DFT results

## trigonal Cd₅ZnSTe₅ [P3m1, No. 156], S_Te× defect (site 2 of 5), 36-atom cell, from the pure elements
r2SCAN results
defect formation enthalpy ΔHf: -0.08 eV

## hexagonal SrRh₆Sb₃As [P6̄m2, No. 187]
HSE06 results
electronic density of states near the Fermi level (within about 0.4 eV): 0.352 states/eV per atom

## YMoN3 [C2/c], W substituting for Mo, 1 in 8
HSE06 results
unit cell dimension a: 10.98 Å
unit-cell edge length b: 9.485 Å
c-axis length: 6.228 Å
avg. dopant–NN distance (4 neighbors): 1.854 Å
volume change per atom: 0.364 %

## rhombohedral SrAgBi(112̄0) slab [R3̄m, No. 166], 5.0 Å film
BLYP results
workfunction: 2.62 eV

## hexagonal RuBr₃ [P6₃/mcm, No. 193], Brᵢ× defect, 24-atom cell, Ru-rich
r2SCAN results
remark: doubtful: it includes the strain energy of another functional's geometry
defect formation enthalpy ΔHf: 2.46 eV

## monoclinic Ba₂Cu₃O₅ [C2/m, No. 12], Zn_Cu defect (4-fold site), 1 in 15
r2SCAN results
unit cell dimension a: 5.504 Å
unit-cell edge length b: 18.33 Å
c-axis length: 3.782 Å
avg. dopant–NN distance (4 neighbors): 2.012 Å
volume change per atom: 0.633 %

## orthorhombic Ir₅Rh₃ [Cmmm, No. 65], Pt_Rh defect (next to 10 Ir and 2 Rh), 1 in 12
PBEsol results
electronic density of states near the Fermi level (within about 0.4 eV): 1.086 states/eV per atom

## tetragonal BaScZn₂(110) slab [P4/mmm, No. 123], 7.5 Å film
r2SCAN results
electronic density of states near the Fermi level (within about 0.2 eV): 0.945 states/eV per atom

## trigonal Nb₄W₃Mo₂(101̄0) slab [P3̄m1, No. 164], 7.8 Å film
r2SCAN results
surface energy γ: 3.22 J/m²

## orthorhombic Mg₃TiCoRh₃ [I2₁2₁2₁, No. 24]
r2SCAN results
electronic density of states near the Fermi level (within about 0.4 eV): 0.493 states/eV per atom
enthalpy of mixing ΔH_mix from the P4/mmm end members Mg₃TiRh₄ and Mg₃TiCo₄: 5.329 meV atom⁻¹

## monoclinic Ga₂Al₃BAs₆ [Pm, No. 6], Si_Ga defect (site 2 of 2), 1 in 4
PBEsol results
remark: doubtful
ΔE_sub: 1.10 eV

## tetragonal RbIn₄I₅(100) slab [I4/m, No. 87], 10.9 Å film
HISS results
electron affinity: 2.51 eV

## SrAu₂AgGe, (010)-oriented film, about 9 Å thick ({100} on the underlying tetragonal axes), with Si for the outermost Ge
SOGGA results
workfunction: 3.61 eV

## RuB [P63/mmc], (10-10) surface, 7.4 Å film
vdW-DF-C09 results
electronic density of states near the Fermi level (within about 0.2 eV): 0.513 states/eV per atom

## Zn3Ta2O8 [C2/c], B substituting for Zn (site 2 of 2), 1 in 6
SevenNet-0 (machine-learned potential) results
ΔE_sub: 0.06 eV

## tetragonal La₂NBi(100) slab [P4/nmm, No. 129], 4.8 Å film
BEEF-vdW results
calculated electronic band gap: 0.54 eV

## GaAs [P42/mnm]
HSE06 results
remark: doubtful: two programs disagree under PBEsol
density: 4.957 g/cm3
expt.: GaAs (F-43m): density = 5.32 g/cm³ (semi-insulating)

## hexagonal BaSi₂ [P6/mmm, No. 191]
HSE12s results
electronic density of states near the Fermi level (within about 0.4 eV): 0.469 states/eV per atom

## Sr2SbSnP [P21/m], (010) surface, 4.4 Å film
HSE06 results
ionisation energy: 4.24 eV

## monoclinic ZnHgV₂O₇ [C2, No. 5]
PBEsol results
atomic volume: 13.2 Å³ per atom

## monoclinic VSeSH [Pm, No. 6]
rev-vdW-DF2 results
ΔEf: -0.65 eV/atom

## trigonal SrAu₂AgZn₂ [P3̄m1, No. 164]
HISS+SOC results
electronic density of states near the Fermi level (within about 0.2 eV): 0.295 states/eV per atom

## LaOBr, (101) film, about 14 Å thick, with Bi for the outermost La
HSE06 results
calculated direct band gap: 3.489 eV

## MnPd4Al5 [P4/mmm]
HSE06 results
remark: doubtful: it includes the strain energy of another functional's geometry
ΔEf: -0.86 eV/atom